Within PET-MAD-S 1.6 (machine-learned potential), Vac<sub>N</sub>[0] (site 2 of 3) in ordered W<sub>0.2</sub>Mo<sub>0.8</sub>N (P-6m2, No. 187) (40-atom supercell, referenced to the pure elements) is found to have a formation energy of 1.0 eV.
Vac<sub>S</sub>[0] (site 1 of 4) in MgZn<sub>7</sub>S<sub>4</sub>Se<sub>4</sub> (P3m1, No. 156) (48-atom supercell, referenced to the pure elements) was studied in GGA-PBEsol, where its formation energy equals 3.8 eV.
Within LDA, Ge<sub>Si</sub>[0] (3-fold site) in Si<sub>8</sub>C<sub>7</sub>Ge (F-43m, No. 216) (64-atom supercell, referenced to the pure elements) (remark: doubtful: it includes the strain energy of another functional's geometry) is found to have a formation energy of 1.1 eV.
Within HSE, Vac<sub>Br</sub>[0] in antifluorite K<sub>2</sub>IrBr<sub>6</sub> (36-atom supercell, referenced to the pure elements) (remark: doubtful: it includes the strain energy of another functional's geometry) is found to have a formation energy of 0.4 eV.